SevenNet-0 (machine-learned potential) predicts that the (11-20) surface of ZrNbCN (R3m) (8.0 Å film) has a surface energy of 2.1 J/m². DFT-PBE gives the (101) surface plane of tetragonal YBa2Cu3O6 (P4/mmm) (7.4 Å thick film) a surface energy of 0.8 J/m².